First-principles data

compound; case; theory; remark; harmonic Gibbs free energy of adsorption at 10 Pa and 200 °C [eV]; harmonic Gibbs free energy of adsorption at 10 Pa and 300 °C [eV]; harmonic Gibbs free energy of adsorption at 10 Pa and 400 °C [eV]
Ni(111) with adsorbed CH₃CN; -; RPBE//rev-vdW-DF2; the same calculation in rev-vdW-DF2 missed its lab check on binding energies; 0.70; 0.96; 1.21
WBr5 adsorbed on Si-terminated tetragonal WSi2(112); -; r2SCAN+rVV10//rev-vdW-DF2; the same calculation in rev-vdW-DF2 missed its lab check on binding energies; -2.29; -2.00; -1.71
atomic F adsorbed on Si/Ti-terminated C54-TiSi2(131) (axes a < b < c); -; RPBE//rev-vdW-DF2; the same calculation in rev-vdW-DF2 missed its lab check on binding energies; -4.46; -4.26; -4.05
CH₃OH adsorbed on Si-terminated PtSi(011) (axes b < a < c); -; rev-vdW-DF2; this method missed its lab check on binding energies; 0.41; 0.64; 0.88
H2O adsorbed on Rh(211); -; r2SCAN+rVV10//rev-vdW-DF2; "the same calculation in rev-vdW-DF2 missed its lab check on binding energies; the slab's lower magnetic state isn't used"; 0.23; 0.43; 0.63
Al(CH₃)₃ adsorbed on the Al/Co termination of CoAl(110); -; optB88-vdW//rev-vdW-DF2; "the same calculation in rev-vdW-DF2 missed its lab check on binding energies; some starts fell apart, so it may be short-lived"; 0.23; 0.52; 0.81
SiCl₃F adsorbed on Si-terminated IrSi(011) (axes b < a < c); -; rev-vdW-DF2; this method missed its lab check on binding energies; 0.79; 1.02; 1.26
CH₃NCH₂/RuAl(100) (Al-terminated); -; RPBE//rev-vdW-DF2; the same calculation in rev-vdW-DF2 missed its lab check on binding energies; 0.43; 0.70; 0.97
MoOF3 adsorbed on Mo(110); -; optB88-vdW//rev-vdW-DF2; the same calculation in rev-vdW-DF2 missed its lab check on binding energies; -2.74; -2.43; -2.13
SiHF₃ adspecies on the Si termination of tetragonal MoSi₂(112); -; rev-vdW-DF2; this method missed its lab check on binding energies; 0.86; 1.08; 1.29
SiH2Cl2 adsorbed on Si-terminated TiSi(210) (axes b < c < a); -; rev-vdW-DF2; this method missed its lab check on binding energies; -0.24; 0.02; 0.27
SiF₃N(CH₃)₂ on Si-terminated MnP-type RhSi(011), axes b < a < c; -; rev-vdW-DF2; this method missed its lab check on binding energies; 0.53; 0.81; 1.09
AlBr adsorbed on the Al-terminated (110) surface of γ-TiAl; -; optB88-vdW//rev-vdW-DF2; the same calculation in rev-vdW-DF2 missed its lab check on binding energies; -1.09; -0.85; -0.62
cyclopentadiene (C5H6) on the mixed Al/Sc termination of Al₃Sc(111); -; rev-vdW-DF2; this method missed its lab check on binding energies; 0.11; 0.38; 0.65
Ru(101̄5) with adsorbed O₃; -; rev-vdW-DF2; "this method missed its lab check on binding energies; some starts fell apart, so it may be short-lived"; -2.84; -2.60; -2.37
SiBrI3 adsorbed on Si-terminated NbSi2(10-12); -; rev-vdW-DF2; this method missed its lab check on binding energies; 0.45; 0.71; 0.97
SiCl₂/RuSi(110) (CsCl-type, Ru/Si-terminated); -; r2SCAN+rVV10//rev-vdW-DF2; the same calculation in rev-vdW-DF2 missed its lab check on binding energies; -1.57; -1.32; -1.07
AlI₃/Al₃Ta(110) (Al-terminated); -; RPBE//rev-vdW-DF2; the same calculation in rev-vdW-DF2 missed its lab check on binding energies; -0.23; 0.04; 0.30
SiHCl₃/CoSi₂(111) (Si-terminated); -; rev-vdW-DF2; this method missed its lab check on binding energies; 0.80; 1.03; 1.26
Cu(111) with adsorbed O₃; -; r2SCAN+rVV10//rev-vdW-DF2; "the same calculation in rev-vdW-DF2 missed its lab check on binding energies; some starts fell apart, so it may be short-lived"; -1.75; -1.50; -1.25
Ir(211) with adsorbed CH₃C(CH₂)OH; -; optB88-vdW//rev-vdW-DF2; the same calculation in rev-vdW-DF2 missed its lab check on binding energies; -0.70; -0.43; -0.15
AlH2(CH3) adsorbed on Al/Ir-terminated IrAl(110); -; rev-vdW-DF2; "this method missed its lab check on binding energies; a bond is so stretched that an adsorbate may be little more than its pieces"; -2.54; -2.29; -2.05
W(110) with adsorbed AlF; -; r2SCAN+rVV10//rev-vdW-DF2; the same calculation in rev-vdW-DF2 missed its lab check on binding energies; -2.06; -1.83; -1.60
Al(Me-amd)I2 surface species on Al/Ni-terminated NiAl(110); Me-amd: N,N'-dimethylacetamidinate; r2SCAN+rVV10//rev-vdW-DF2; "the same calculation in rev-vdW-DF2 missed its lab check on binding energies; some starts fell apart, so it may be short-lived"; -0.23; 0.11; 0.45
cyclic surface species [CH₂CH₂CH₂CHCH] on the Al termination of Al₃Ti(110); -; optB88-vdW//rev-vdW-DF2; the same calculation in rev-vdW-DF2 missed its lab check on binding energies; 0.61; 0.84; 1.08
Co(0001) with adsorbed CH₂CHOH; -; optB88-vdW//rev-vdW-DF2; the same calculation in rev-vdW-DF2 missed its lab check on binding energies; 0.28; 0.55; 0.82
CH3N(CH3)CH2C(CH3)O adsorbed on Ni/Si-terminated NiSi(111); -; optB88-vdW//rev-vdW-DF2; the same calculation in rev-vdW-DF2 missed its lab check on binding energies; -1.10; -0.76; -0.42
CH2NH adsorbed on N-terminated ε-TaN(10-11); -; r2SCAN+rVV10//rev-vdW-DF2; the same calculation in rev-vdW-DF2 missed its lab check on binding energies; -2.31; -2.04; -1.76
HN(CH₃)₂/Mo₅Si₃(110) (Si-terminated); -; optB88-vdW//rev-vdW-DF2; the same calculation in rev-vdW-DF2 missed its lab check on binding energies; 0.19; 0.45; 0.71
Pt(acac)2 adsorbed on Pt(111); acac: acetylacetonate; optB88-vdW//rev-vdW-DF2; the same calculation in rev-vdW-DF2 missed its lab check on binding energies; -1.00; -0.66; -0.33
Al(N(CH3)2)2I adsorbed on Al-terminated θ-CuAl2(001); -; optB88-vdW//rev-vdW-DF2; the same calculation in rev-vdW-DF2 missed its lab check on binding energies; -1.30; -0.97; -0.65
MoCl₃ on Mo/N-terminated β-Mo₂N(001); -; optB88-vdW//rev-vdW-DF2; "the same calculation in rev-vdW-DF2 missed its lab check on binding energies; some starts fell apart, so it may be short-lived"; -3.81; -3.52; -3.22